Task: estimate the PBEsol+D3(BJ) result for a 2D sheet of GaS (space group R-3m) (1 layer).
Answer: electron affinity 3.6 eV

Task: estimate the PBE result for ZnHg2Te3(010) surface (space group Imm2) (13.8 Å film).
Answer: electron affinity 4.4 eV

Q: What does HSE06@PBE give for zinc-blende CdTe(110) surface (space group F-43m) (11.4 Å film)?
A: The electron affinity is 3.6 eV.
In the lab, CdTe (F-43m) shows an electron affinity of 4.28 eV (p-type).

Q: What does LDA give for a 2D sheet of ordered InTe0.25Se0.25S0.5 (space group Cm) (2 layers) (remark: doubtful)?
A: The electron affinity is 5.1 eV.

Task: estimate the HSE06@PBE result for ordered GaP0.5As0.5(100) surface (space group Pmn21) (5.9 Å film).
Answer: electron affinity 4.7 eV

Task: estimate the PBEsol result for the (11-20) surface of Hg2SeTe (space group R3m) (11.2 Å film).
Answer: electron affinity 4.7 eV

Q: What does MS2 give for a 2D sheet of Tl4H3F (remark: doubtful)?
A: The electron affinity is 3.6 eV.

Task: estimate the HSE06 result for a 2D sheet of GePtS2Se2.
Answer: electron affinity 4.6 eV

Q: What does r2SCAN give for O3-type CrNaS2(11-20) surface (8.8 Å film)?
A: The electron affinity is 4.0 eV.

Q: What does PBE+D3(BJ) give for zinc-blende HgSe(110) surface (space group F-43m) (8.9 Å film)?
A: The electron affinity is 4.7 eV.

Q: What does r2SCAN give for ordered Ga0.2Al0.8Sb(100) surface (space group Imm2) (8.7 Å film)?
A: The electron affinity is 4.1 eV.

Q: What does PBEsol give for the (010) surface of GaNbO4 (space group Cmmm) (10.0 Å film)?
A: The electron affinity is 5.5 eV.